First-principles data

| Formula | Symmetry | Case | Theory | Remark | Result |
|---|---|---|---|---|---|
| ferroelectric orthorhombic hafnium oxide | - | titanium-vacancy pair (Ti_Hf–v_O), charge -1, spin 1/2, on the O site with 4 Hf at a mean 2.18 Å, about C1 symmetry, nucleus: Hf with 7 O at 2.03 to 2.25 Å, 3.91 Å from the atom with the most spin | PBEsol on HSE06 geometries | the electron may be partly the host's own | Voronoi spin population of the atom 0.004 electrons |
| 4H-silicon carbide | - | interstitial ruthenium atom (Ruᵢ), 4H polytype, charge -1, spin 1/2, about C1 symmetry, nucleus: Si with 4 C at 1.76 to 1.90 Å, 3.81 Å from the atom with the most spin | HSE06 | - | Voronoi spin population of the atom 0.008 electrons; integrated s spin density inside the atomic PAW sphere 0.004 electrons; net p-electron spin within the atom's projector augmented-wave sphere 0.005 electrons; d-projected spin magnetization within the atom's PAW sphere 0.001 electrons |
| diamond cubic silicon | - | substitutional gold atom next to an interstitial vanadium atom, charge -1, spin 3/2, about C3v symmetry, nucleus: Si with 4 Si at 2.34 to 2.36 Å, 5.97 Å from the atom with the most spin, mean of 3 alike | DD-PBE0 on HSE06 geometries | sensitive to the k-mesh | Voronoi spin population of the atom 0.013 electrons |
| ordered Hf₀.₅Zr₀.₅O₂ | Pc | substitutional manganese on the hafnium site (Mn_Hf), polar orthorhombic phase, Hf and Zr in alternate (001) planes, charge 0, spin 3/2, about C1 symmetry, nucleus: Mn with 6 O at 1.85 to 2.06 Å, part of the defect and with the most spin | DD-PBE0 on HSE06 geometries | - | Voronoi spin population of the atom 3.028 electrons |